Computed values

formula & symmetry & system & method & density of states within about 0.4 eV of the Fermi level [states/eV per atom] \\
\hline
Zr6PdBi2 & P31m & neutral zirconium vacancy defect (13-fold site), supercell of 27 atoms & optB88-vdW & 0.956 \\
Cu6Zn5Ge & P2/m & neutral copper vacancy defect (next to 4 Cu, 2 Ge and 6 Zn), supercell of 24 atoms & r2SCAN meta-GGA & 0.251 \\
ScPd7As2 & I4/mmm & - & r2SCAN meta-GGA & 0.379 \\
V4MoRh5 & P4/mmm & niobium dopant on a vanadium site (site 2 of 2), Nb doping level: 25% & DFT (PBEsol) & 0.958 \\
VPdNi4 & F-43m & - & DFT (PBEsol) & 1.022 \\
AuAg3In & R3m & - & DFT (PBEsol) & 0.314 \\
Ag2CuAl & P2/m & neutral Al vacancy, 32-atom cell & vdW-DF & 0.282 \\
MgZr2As2 & P4/mbm & W substituting for Zr, 1 in 12 & DFT-LDA & 0.594 \\